At the r²SCAN ΔSCF on r²SCAN+rVV10 geometries level, a C atom (in C4H10OSi; bonded to 3 H and C) of the adsorbed product of the step O-H* + O-Si(nPr)(OMe)2* → (O)2Si(nPr)(OMe)* + MeOH (earlier: Si(nPr)(OMe)3 binds at O-H and loses OMe as MeOH) on amorphous SiO2 with 4.1 OH per nm² (coverage 0.69 per nm²) (remark: not checked against measurements; one small patch, and a learned potential made the glass; the surface is metastable, as it has a lower form; the product may have lower forms) shows a core-level C 1s binding-energy shift (relative to C bonded to 3 H and C in gaseous Si(nPr)(OMe)3) of 0.23 eV, an initial-state part of the C 1s shift (relative to C bonded to 3 H and C in gaseous Si(nPr)(OMe)3) of 0.63 eV and a final-state (screening) part of the C 1s shift (relative to C bonded to 3 H and C in gaseous Si(nPr)(OMe)3) of -0.40 eV.